Calculated properties

| Formula | Space group | System | Method | Remark | Result |
|---|---|---|---|---|---|
| wurtzite GaN | P63mc | interstitial Fe, charge +1, spin 3/2, about C3v symmetry, nucleus: Ga with 4 N at 1.94 to 1.95 Å, 4.04 Å from the atom with the most spin, mean of 3 alike | DFT-HSE06 | - | ⁶⁹Ga quadrupolar coupling constant C_Q 5.81 MHz; quadrupolar asymmetry parameter η_Q 0.33; Voronoi spin population of the atom 0.009 electrons; s-orbital spin population in the atom's PAW sphere 0.005 electrons; l = 1 component of the spin population in the atom's PAW sphere 0.005 electrons |
| β-Ga2O3 | C2/m | vacancy of Ga next to interstitial H, charge -1, spin 1/2, on the Ga site with 4 O at a mean 1.84 Å, about Cs symmetry, nucleus: Ga with 4 O at 1.82 to 1.86 Å, 4.27 Å from the atom with the most spin | DFT-HSE06 | - | ⁶⁹Ga quadrupolar coupling constant C_Q 15.7 MHz; quadrupolar asymmetry parameter η_Q 0.78; Voronoi spin population of the atom 0.000 electrons |
| InGaZnO4 | P2/m | zinc-site aluminum complexed with the oxygen self-interstitial (Al_Zn–O_i), Ga and Zn ordered in rows, charge 0, spin 1/2, about C1 symmetry, nucleus: Ga with 4 O at 1.82 to 1.91 Å, 3.43 Å from the atom with the most spin | r²SCAN on HSE06 geometries | this charge is never the stable one | ⁶⁹Ga quadrupolar coupling constant C_Q -30.6 MHz; Voronoi spin population of the atom -0.001 electrons |